r2SCAN predicts that S_N at the inversion domain boundary with the IDB* structure on the (10$\bar{1}$0) plane in aluminum nitride (P6$_3$mc, #186) (in the q = +1 charge state) has a Bader charge on S at the site closest to the fault plane of -1.74 e, a d$_{NN}$(S), site closest to fault plane of 2.18 angstrom, a sulfur Bader net charge away from the fault (bulk-like site) of -1.75 e and a d$_{NN}$(S) far from the fault of 2.202 angstrom. HSE06-D3(BJ)//r²SCAN+rVV10 predicts that the reaction O-[C4H12NSi]* + MoO2Br2 → O-MoOBr2(O[C4H12NSi])* at a full inhibitor layer of bis(dimethylamino)dimethylsilane (bound by SiMe2(NMe2)2 + H* → SiC4H12N* + C2H7N; 1.8 per nm²) on amorphous Al$_2$O$_3$ with 7.2 OH/nm² (lateral cell area: 1.11 nm²) (remark: not checked against measurements; one patch of a glass that a learned potential made; the slab has a lower form) has an E(adsorbed products) − E(separated reactants) of -0.96 eV. RPBE on rescaled r²SCAN geometries gives a suspended 0.57 nm diameter [10$\bar{1}$0]-oriented nanowire of tantalum nitride (P$\bar{6}$m2, #187) (12-atom Ta$_6$N$_6$ repeat unit, axial transport at 300 K) (remark: not checked against measurements; gapped, so only thermal carriers conduct and the value is very unsure; run without spin, though it may be magnetic) a ballistic Landauer conductance of 0.0444 G₀, a ballistic conductance normalised to cross-sectional area of 0.0133 ×10¹⁵ S/m², a ballistic conductance per unit area relative to bulk of 0.322 and a σ/σ$_{bulk}$ (same constant τ) of 0.0834. PBEsol on r²SCAN+rVV10 geometries gives SrCeO$_3$ (perovskite) (space group Pnma, zero stress, pseudocubic axes with a ≤ b ≤ c) (remark: not checked against measurements) an average oxygen Born charge along a of -2.59 e, a bb component of the Born effective charge tensor averaged over O sites of -2.67 e and an average c-axis Born charge of oxygen of -2.67 e. RPBE//r²SCAN+rVV10 gives the etch step *CuBr + *Br → CuBr2(g) (the Cu is an adatom, and takes Br from the terrace) on Cu(111) with 1.1×10¹⁴ Br/cm² on its terrace (lateral cell area of 0.88 nm²) (remark: not checked against measurements) a surface reaction energy before product desorption of -0.14 eV. r²SCAN on HSE06 geometries predicts that a zirconium–oxygen divacancy (v$_{\mathrm{Zr}}$–v$_{\mathrm{O}}$) in monoclinic zirconia (charge -3, spin 1/2, on the O site with 3 Zr at a mean 2.09 Å, about C1 symmetry, nucleus: O with 4 Zr at 2.12 to 2.28 Å, 4.93 Å from the atom with the most spin) (remark: in a test radical the isotropic part was over 25% off the all-electron value) has a Fermi contact hyperfine coupling a$_{iso}$ of ¹⁷O of -6.86 MHz and a uniaxial hyperfine constant b of the oxygen-17 nucleus (A∥ = a + 2b) of -1.17 MHz. r²SCAN-D4//ωB97X-D3(BJ) gives the process CoOCl$_2$(g) + e⁻ → CoOCl(g) + Cl⁺(g) + 2e⁻ (remark: not checked against measurements; the double hybrid and the other functionals disagree) a thermochemical threshold E$_{th}$(0 K) of 15.45 eV. rev-vdW-DF2 predicts that an adlayer of SiH on the Si-terminated (011) surface of MnP-type RhSi (lattice parameters b < a < c) (simulation cell of 1.58 nm² in the surface plane) has a Φ(θ = 13.3 nm⁻²) of 4.54 eV and a q$_{Bader}$ per adsorbate (average, 13.3 nm⁻²) of 0.14 e.